Formula	Space group	System	Functional	Calculated gap at face [eV]
triclinic BiZrO4(01-1) slab	P-1	O-terminated, with O and O beneath	r2SCAN	1.47
rhombohedral barium cyanamide(41-50) slab	-	N-terminated, with BaC (out of BaCN), half a plane of N, Ba, C, N (out of BaCN), BaC and N beneath	r2SCAN	2.42
MnSO3·3H2O	P21/c	(10-1) surface, ending in H (out of OH) over OH, OH, S, O (out of OH), H, O, Mn, OH2, O, O, OH2, Mn, O, H, OH, S, OH, OH, OH, OH, S, OH and H	r²SCAN+U+rVV10	4.36
monoclinic C8H12MgN2O8(010) slab	P21/c	terminated by O (out of CO), with O, half a plane of H, C (out of CO), 2 C, 2 H, CH3ON, MgO2, CH3ON, 2 H, 2 C, CO, O, 2 H, O, CO and 2 C beneath	r²SCAN+rVV10	3.70
orthorhombic SnP2N4(010) slab	Cmm2	terminated by half a plane of SnN2, with 2 P beneath	r2SCAN	0.67
orthorhombic Y3CoO6(110) slab	Cmc21	O-terminated, with Y beneath	r²SCAN+U	1.84
orthorhombic Gd3GaO6(010) slab	Cmc21	terminated by 2 O, with O beneath	r2SCAN	2.94
metavariscite-type InPO4·2H2O(11-1) slab	-	terminated by half a plane of H, with H (out of O2H), 2 O (out of O2H), half a plane of H and 3 O beneath	r2SCAN	3.75
CaAgSb	Pnma	(101) surface, ending in Sb over Ca	r2SCAN	0.00
orthorhombic MgCuP(100) slab	Pnma	Mg-terminated, with Cu beneath	r2SCAN	0.00
monoclinic NiMnIn2O6(010) slab	P21/c	O-terminated, with O and InO beneath	r²SCAN+U	1.38
hexagonal InAl11O17(10-10) slab	P63/mmc	terminated by In (out of InAl6O3), with half a plane of O, Al6O3 (out of InAl6O3) and 2 O beneath	r2SCAN	2.63